Calculated properties

Task: estimate the rev-vdW-DF2 result for solid Ga(iPr-guan)(NMe2)2 (molecular crystal, space group P21/c, 4 formula units per primitive cell).
Answer: mean Ga-N bond length 1.937 Å, shortest intermolecular H-H contact 2.19 Å, shortest intermolecular C-H contact 2.80 Å, shortest intermolecular N-H contact 2.71 Å and shortest intermolecular Ga-C contact 4.39 Å